At the MS0 level, cubic TaRuRhGa [F-43m, cubic] shows a V/N of 15 Å3/atom. According to hybrid DFT (HSE06), monoclinic LuTaO4 [P2/c, monoclinic] (constrained to the GaTaO4 lattice) has a theoretical lowest direct band-gap energy E_dir of 5.819 eV. At the DFT (PBEsol) level, orthorhombic Ni5Sn [Cmmm, orthorhombic] shows a V/N of 12 Å3/atom. According to PBEsol+D3, cubic BAs (-3% uniaxial strain parallel to [001]) has a strain energy per atom of 9.275 meV/atom and a tension-positive uniaxial stress of -7.094 GPa. According to DFT (r2SCAN), Ag3Al5 [Cmm2] has an electron-phonon coupling parameter of 0.432 and an electron MFP at 300 K of 11.71 nm. According to HSE12s, rhombohedral ZnIn4P4S [R3m, rhombohedral] has a theoretical lowest direct band-gap energy E_dir of 1.399 eV and a directional harmonic mean hole mass ⟨1/mh*⟩⁻¹ of 0.252 m_e. According to PBEsol0, rhombohedral LiInS2 [R-3m, rhombohedral] has a theoretical lowest direct band-gap energy E_dir of 3.481 eV. When LiInS2 (Pna21) is measured, the band gap is 3.59 eV (298 K). At the DFT (PBEsol) level, orthorhombic InAl2NP2 [Imm2, orthorhombic] shows an average electron effective mass of 0.16 m_e.